Simulation summary

compound & space group & method & result \\
\hline
Ta$_2$RuNiSn$_2$ & I$\bar{4}$2d, tetragonal & GGA-PBEsol & electron effective mass 0.65 mₑ \\
Ca$_2$HfZrN$_4$ & P2/m, monoclinic & PET-OMat-S (machine-learned potential) & polycrystalline shear modulus in the Voigt-Reuss-Hill approximation 123.5 GPa; polycrystalline Young's modulus (Hill) 294.9 GPa; ω$_{max}$(Γ) of the simulation cell 604.7 cm⁻¹; ν (Hill average) 0.194; longitudinal acoustic velocity (polycrystalline average) 7.160 km s⁻¹; aggregate shear-wave velocity V$_S$ 4.413 km s⁻¹ \\